Computed values

HSE06 gives BeCu2GeS4 (I-42m) an ε_inf of 6.57, an optical index n of 2.56, a birefringence magnitude of 0.114, a reflectivity below the band gap of 0.192 and an electronic polarizability α_e of 21.3 Å³ per formula unit.

HSE06 + SOC predicts that electron carriers in vacancy-ordered double perovskite cesium titanium(IV) chloride has a largest ratio of power factor to scattering time at 300 K of 14 ×10¹⁰ W/(m K² s), a largest ratio of power factor to scattering time at 600 K of 15 ×10¹⁰ W/(m K² s) and a largest ratio of power factor to scattering time at 900 K of 13 ×10¹⁰ W/(m K² s).